Computed values

compound	case	theory	Si-Si distance at the transition state (a bond that the reaction forms) [Å]	saddle-point distance R(Cl···H) of the bond formed in the reaction [Å]	TS bond length of the scissile Si-Cl bond [Å]	TS bond length of the scissile Si-H bond [Å]	lower limit of the transition-state imaginary vibrational frequency [cm⁻¹]
H:Si(111) surface	reaction SiCl4(g) + H* → SiCl3* + HCl(g) (exchange with a surface group; the two bonds swap partners) at a surface Si atom, 1.15 nm² surface cell	r²SCAN+rVV10	2.89	1.78	2.79	1.82	751